DFT results

r2SCAN gives Rh₂FeSi [I4/mmm] an orbital-resolved DOS at EF for Rh 4d (eV⁻¹ per Rh atom) of 0.22, an orbital-resolved DOS at EF for Fe 3d (eV⁻¹ per Fe atom) of 0.35 and an orbital-resolved DOS at EF for Si 3p (eV⁻¹ per Si atom) of 0.16. r2SCAN predicts that Cu₂ScAlO₄ [P3̄m1] has a formation enthalpy of -2.4 eV atom⁻¹.